Simulation summary

Within PET-MAD-S 1.6 (machine-learned potential), cubic Pd1 Ti1 Zn2 (Fm-3m, cubic) (+1.6% strain applied along the [110] axis) is found to have an energy relative to the unstrained cell of 0.876 meV/atom and a uniaxial stress, positive in tension of 1.306 GPa.
orthorhombic Ge3 O8 Zr1 (C222, orthorhombic) (-3% (100) biaxial strain) was studied in PET-OMat-S (machine-learned potential), where its energy relative to the unstrained cell equals 15.63 meV/atom and its mean in-plane stress, positive in tension equals -7.232 GPa.
Within MACE-MPA-0 (machine-learned potential), RhAl5 (Amm2) (-1.5% uniaxial strain along [010]) is found to have an energy relative to the unstrained cell of 1.197 meV/atom and a uniaxial stress, positive in tension of -1.773 GPa.
Within PW91, trigonal Mg3Sb2 (magnesium antimonide) (P-3m1, trigonal) (-3% (10-10) biaxial strain) is found to have an energy relative to the unstrained cell of 10.99 meV/atom and a mean in-plane stress, positive in tension of -2.260 GPa.